DFT results

[PBE] Ag1 Ga1 O2 (11-20) (P3m1, no. 156), 6.4 Å film (remark: doubtful: the cells may differ in a second way, such as a distortion that only some of them made, so their differences needn't come from the stated change): mean distance to the nearest neighbour = 1.956 Å, distance between the film's outermost nuclei = 5.425 Å, shortest distance between two atoms = 1.791 Å